First-principles data

At the SevenNet-l3i5 (machine-learned potential) level, MoCrAl in I4mm shows a B0 of 171 GPa.

According to DFT (PBEsol), InGaAlAs3 in P3m1 has a B0 of 65 GPa.

At the DFT (PBE) level, MgGe2Br6 in P-3m1 shows a calculated widest band gap in the vicinity of the Fermi level of 2.298 eV and a calculated energy separation between the highest filled and lowest empty states of 2.298 eV.

At the DFT (PBEsol) level, Hg replacing Ga in indium gallium zinc oxide in R3m (sublattice concentration 1/4) (remark: doubtful) shows a total magnetization of the cell of 0.904 Bohr magnetons.

At the DFT (PBE) level, the (010) surface of NiSi in Pmmn (9.9 Å film) shows an electronic DOS in a window of about ±0.2 eV centered on the Fermi energy of 0.375 states/eV per atom.

According to PBE+D3(BJ), the (11-20) facet of MgCdS2 in P3m1 (6.2 Å thick) (remark: doubtful: it includes the strain energy of another functional's geometry) has a specific surface energy of 0.63 J/m2.

At the DFT (PBE) level, the (1 1 0) facet of cubic strontium difluoride in Fm-3m (10.2 Å thick) shows a calculated lowest direct band-gap energy E_dir of 5.486 eV.

At the r2SCAN meta-GGA level, a neutral P vacancy in Al4PAsSb2 in P1 (32-atom cell, from the pure elements) (remark: doubtful: it includes the strain energy of another functional's geometry) shows an E_f of 4.25 eV.

At the DFT (PBE) level, Ru2Sb2TeS in P21 shows a B0 of 117 GPa.

According to DFT (PBE), the (10-10) facet of wurtzite cadmium(II) sulfide (7.3 Å thick) has an electron affinity (EA) of 4.35 eV. As measured, CdS (P63mc) has an electron affinity of 4.5 eV.

At the SCAN level, the (1 0 0) facet of barium dihydride in Pnma (9.9 Å thick) shows an electron affinity (EA) of 1.78 eV.

According to DFT (PBE), TiTaC2 in R-3m has an electronic DOS in a window of about ±0.4 eV centered on the Fermi energy of 0.280 states/eV per atom.

According to PBEsol+D3, the (11-20) facet of GaAlNAs in P3m1 (5.3 Å thick) (remark: doubtful: it includes the strain energy of another functional's geometry) has a specific surface energy of 0.72 J/m2.

According to PET-OMAD-S+D3(BJ) (machine-learned potential), InGaPAs in Pmm2 has an atomic volume of 23.3 Å³ per atom.

According to DFT (PBE), the (1 1 0) facet of Pt3Cu in Pmmm (9.0 Å thick) has a mean nearest-neighbor separation of 2.700 Å, a slab thickness d between the centres of the outermost atoms of 6.836 Å and a separation of the closest pair of atoms of 2.674 Å.

At the DFT-LDA level, WMoO6 in Pmn21 shows a harmonic average of the effective mass of holes over crystal directions of 1.740 m0.

At the LAK level, CdZnAl2Ga2O8 in Imm2 (remark: doubtful: it includes the strain energy of another functional's geometry) shows an E_form of -2.43 eV atom⁻¹.

According to optB88-vdW, WMoS2Se2 in Cm has a harmonic average of the effective mass of holes over crystal directions of 0.844 m0.

According to DFT (PBEsol), In replacing Sn in Ti2Sn in P63/mmc (with 16.7% indium) (remark: doubtful: the average over energy may be far from the value at the Fermi level itself, and can even change the other way) has an electronic DOS in a window of about ±0.4 eV centered on the Fermi energy of 0.928 states/eV per atom.

According to DFT (PBEsol), Sr2Ca2Al6O13 in Fmm2 has an atomic volume of 15.4 Å³ per atom.

At the DFT (PBE) level, InGa4As5 in Imm2 shows an atomic volume of 25.0 Å³ per atom.

According to DFT (PBE), the (110) surface of TiCu2Al in P4mm (6.2 Å film) has a mean nearest-neighbor separation of 2.503 Å, a slab thickness d between the centres of the outermost atoms of 4.371 Å and a separation of the closest pair of atoms of 2.430 Å.

According to r2SCAN meta-GGA, the neutral H interstitial in MgSnAs2 in R3m (28-atom supercell, referenced to the pure elements) (remark: doubtful: it includes the strain energy of another functional's geometry) has an E_f of 0.56 eV.

According to DFT (PBEsol), C substituting for N in AlBN2 in P-4m2 (1 in 16) has a total magnetization of the cell of 1 Bohr magnetons and a largest local spin magnetic moment μ_spin of 0.294 Bohr magnetons.

According to DFT-LDA, Pb replacing In (site 2 of 2) in InGa2N3 in P3m1 (sublattice concentration 1/6) has a calculated widest band gap in the vicinity of the Fermi level of 0.386 eV and a calculated energy separation between the highest filled and lowest empty states of 0.000 eV.

According to r2SCAN+SOC, the (10-10) facet of Hf2CN in P-3m1 (11.0 Å thick) has an electronic DOS in a window of about ±0.2 eV centered on the Fermi energy of 0.455 states/eV per atom.

At the SevenNet-0 (machine-learned potential) level, CoAuSb4 in P2/m (remark: without LO-TO splitting) shows a highest-frequency Γ mode without LO–TO splitting of 203 cm⁻¹.

According to PBE+D3(BJ), CdI2-type magnesium dibromide has a static εr of 6.2.

At the DFT (PBE) level, In replacing Sn in SnSi4C5 in P3m1 (sublattice concentration 1/4) (remark: doubtful: it includes the strain energy of another functional's geometry) shows an energy of substitution of 0.66 eV.

According to DFT (PBEsol), Cs4RhCuC4 in P-3m1 has an atomic volume of 27.6 Å³ per atom.

According to PW91, a neutral Pt vacancy in Pt in Fm-3m (27-atom cell, from the pure elements) (remark: doubtful: it includes the strain energy of another functional's geometry) has an E_f of 0.71 eV. Experimentally, Pt (fcc, Fm-3m) has a vacancy formation energy of 1.3 eV.

According to DFT (PBE), Ni6GeSi5 in Pm has an average bond length from Ni to its 6 closest atoms of 2.399 Å.